Simulation summary

Within DFT-r2SCAN, an added carbon atom in amorphous Ti$_{47}$N$_{33}$O$_{20}$ (mean of the per-cell values) (remark: not checked against measurements; a site's energy may be too low, if the glass itself settled; a most stable site has a host atom moved to another place, and a lower one may have been missed; an unconverged hop may be higher; the chain of hops may not join up in DFT; a learned potential made the glass) is found to have a zero-point correction to the activation energy of diffusion of -0.01 eV.